Calculated properties

compound, system, functional, remark, initial-state Zn 1s core-level binding energy shift relative to the Zn average in the defect-free film [eV], "Zn 1s binding energy shift in the initial-state approximation, relative to the same atom without the defect [eV]"
InGaZnO4 in a low-density amorphous state at 4.75 g/cm³, "Zn atom (bonded to 4 O; 3.93 Å from the defect) at an O vacancy holding two H (charge 0; as two H on metals; the missing O was bonded to 2 In, 1 Ga and 1 Zn; nearest metals Zn at 2.0 Å, Ga at 2.4 Å, In at 2.5 Å, In at 2.5 Å and Ga at 3.3 Å)", r²SCAN, not checked against measurements; a learned potential made the glass; with the core hole its sign may differ, -0.39, 0.03